First-principles data

At the LDA level, ZnK3F6 (space group P-1) (+3% (001) biaxial strain) (remark: doubtful: a missing or small moment may come from starting with too little spin, or none) shows a computed band gap of 0.00 eV.

At the HSE06 level, SnCdPb2Se4 (space group R3m) (+0.8% axial strain in the [0001] direction) shows a mean transverse strain of -0.254 %.